First-principles data

the reaction CH3C(CH2)CHC(CH3)CH2O* + O* → CH3C(CH)CHC(CH3)CH2O* + OH* on Ru(0001) by harmonic transition-state theory on optB88-vdW//rev-vdW-DF2 (remark: the same calculation in rev-vdW-DF2 missed its lab check on barriers) => log10 of the site-normalized forward rate constant in s⁻¹ at unit coverages, 200 °C -0.9, log10 of the site-normalized forward rate constant in s⁻¹ at unit coverages, 300 °C 1.7, log10 of the site-normalized forward rate constant in s⁻¹ at unit coverages, 400 °C 3.5, log10(k_rev/s⁻¹) at 300 °C, per site at unit coverages 3.1
SiH4* → SiH3* + H* on Mo(110) by harmonic transition-state theory on r2SCAN+rVV10//rev-vdW-DF2 (remark: the same calculation in rev-vdW-DF2 missed its lab check on barriers; it probably has a faster way to split; no saddle was found on the path) => log10 k_f(200 °C) in s⁻¹ 13.0, log10 k_f(300 °C) in s⁻¹ 13.1, log10 k_f(400 °C) in s⁻¹ 13.1, log10(k_rev/s⁻¹) at 300 °C, per site at unit coverages 9.3, log10 of the probability of reaction per surface impingement from the gas at 300 °C 0.0